Computed values

According to r²SCAN+rVV10, (dimethylamino)trimethylsilane adsorbed on Si(100)-(2×1) with two H per dimer, one on each dimer atom (1.18 nm² cell) has a d_min(N_molecule–H_surface) of 2.29 Å.

According to r²SCAN+rVV10, Mo(CO)6 on the dehydroxylated, siloxane-bridged α-quartz SiO2(0001) surface (coverage 0.70 per nm², intact) has a deformation energy of the substrate of 0.00 eV, an energy cost of distorting the adsorbate from its free geometry to its adsorbed geometry of 0.01 eV, an interaction energy between the distorted adsorbate and distorted surface of -0.38 eV and an E_ads,nl (nonlocal dispersion part of the adsorption energy) of -0.32 eV.

According to r²SCAN + Landauer transport, θ-CuAl2 symmetric tilt grain boundary (101)[010] with substitutional Zn on Cu sites (1.08 solute atoms per nm²) (remark: this method missed its lab check on pure metals' clean boundaries; a lower structure of the clean boundary exists; the solute hardly binds there; the solute's site lies off the boundary plane; may not be converged) has a change in specific resistance relative to the clean grain boundary of 0.019 fΩ m², an area-normalized resistance of 0.688 fΩ m², a mean reflection coefficient for electrons of 40.2 % and a Landauer G/A of 0.5841 ×10¹⁵ S/m².

According to r²SCAN+rVV10//rev-vdW-DF2, adsorbed BF on Ir(111) (remark: the same calculation in rev-vdW-DF2 missed its lab check) has a reaction energy to form it from the gases BH3, HF and H2 of -3.57 eV.

According to ωB97X-D3(BJ), gaseous AlMe(AsH3)⁺ (doublet, cation of: (arsine)(methyl)aluminium) has a Hirshfeld charge on Al of 0.58 e, a methyl ligand charge (Hirshfeld) of -0.05 e, a Hirshfeld charge on the arsine ligand of 0.47 e, an unpaired spin population on aluminum from Hirshfeld analysis of 0.74, a spin population on the CH₃ ligand from Hirshfeld analysis of 0.15 and a Hirshfeld spin population on the arsine ligand of 0.12.

According to harmonic transition-state theory on RPBE//rev-vdW-DF2, cyclo[C(CCH)CCHCHCHCH]* → cyclo[C(C)CCHCHCHCH]* + CH* on the Mo(110) surface has a log10 of the forward rate constant in s⁻¹ at 200 °C of 1.5, a log10 of the forward rate constant in s⁻¹ at 300 °C of 3.5, a log10 of the forward rate constant in s⁻¹ at 400 °C of 5.0 and a log10(k_rev/s⁻¹) at 300 °C, per site at unit coverages of 2.4.

According to r²SCAN-D4//ωB97X-D3(BJ), the gas-phase dissociation mmp → CH3OCH2C(CH3)2 + O (parent molecule: 1-methoxy-2-methyl-2-propoxyl radical) (remark: not checked against measurements) has a 0 K bond dissociation energy of 4.03 eV.

According to PBE0-D3(BJ)//ωB97X-D3(BJ), gaseous In(OH2) (name: aquaindium) (remark: not checked against measurements) has an IE_v of 5.10 eV, an adiabatic ionization energy of 5.07 eV, an EA (adiabatic, anion made up of loosely associated fragments) of 0.61 eV and a VDE of the anion (dissociated into weakly bound fragments) of 0.70 eV.

At the PW6B95-D3(BJ)//ωB97X-D3(BJ) level, the exchange reaction VOCl3(g) + BH3(g) → VH(O)Cl2(g) + BH2Cl(g) (remark: not checked against measurements) shows an enthalpy change at 298 K from the separated reactants to the singlet activated complex of step 1 of 2 of -20.0 kJ/mol.

At the CCSD(T)//ωB97X-D3(BJ) level, dissociative ionization of gas-phase SnCl2(NH2) by electron impact to give SnCl(NH2)⁺ + Cl + 2e⁻ (remark: not checked against measurements) shows a thermochemical threshold at 0 K of 10.95 eV.

According to PBEsol on HSE06 geometries, Ge on In's site next to N on O's site in bixbyite In2O3 in Ia-3 (charge +1, spin 1/2, on the In site with 6 O at a mean 2.18 Å, about C1 symmetry, nucleus: In with 5 O at 2.13 to 2.32 Å and 1 N at 2.25 Å, 2.25 Å from the atom with the most spin) (remark: this charge is never the stable one) has a C_Q(¹¹⁵In) of 99.6 MHz and a N↑ − N↓ in the atom's Voronoi cell of -0.005 electrons.

According to optB88-vdW//rev-vdW-DF2, Ta(C2H5)I4(a) → Ta(C2H4)I4(a) + H(a) on the Al-terminated (110) face of Al3Ta (remark: the same calculation in rev-vdW-DF2 missed its lab check) has an activation energy from the adsorbed reactant of 1.44 eV.